Compound; Case; Method; Remark; log10 of the ratio of the uptake rate on Si₃N₄ to that on SiO₂ at 150 °C; log10 of the ratio of the uptake rate on Si₃N₄ to that on SiO₂ at 250 °C; log10 of the ratio of the uptake rate on Si₃N₄ to that on SiO₂ at 350 °C
amorphous Si3N4 with 4.3 NH2 and 4.3 NH per nm² versus amorphous SiO2 with 4.1 OH per nm²; "initial uptake of HfCl4 after the inhibitor acetylacetone (enol) (100 Pa; a full layer wherever it stays), precursor at 10 Pa"; transition-state theory on ωB97M-V//r2SCAN+rVV10 (no better than guessing on published processes); "r2SCAN+rVV10 missed its lab check on sticking probabilities; first steps on ideal surfaces, not a film's selectivity; one patch of a glass that a learned potential made; the slab has a lower form; this approach missed its lab check on selectivity; uptake on Si3N4 may be too high"; 0.0; 0.0; 0.0